crystal; symmetry; system; theory; result
Hf-Nb-Mo compound Hf2NbMo3; R-3m, #166; -; PBEsol+D3(BJ); electronic density of states near the Fermi level (within about 0.2 eV) 0.581 states/eV per atom
Mn-Ir compound Mn3Ir; I4/mmm, #139; +2.4% biaxial strain parallel to (001), zero out-of-plane strain; GGA-PBEsol; "average distance from each atom to its closest neighbor 2.531 Å; shortest bond length from Ir to its first coordination sphere 2.553 Å; longest center-to-vertex distance in the Ir coordination polyhedron 2.588 Å"
S5 Se2 Te1 V4; P3m1, #156; -; TASK; net magnetic moment μ 0.34 μB/atom
Ca-Pd-Au-In compound Ca2PdAu3In2; P3m1, #156; external pressure of 4 GPa; GGA-PBEsol; average volume per atom 20.3 Å^3/atom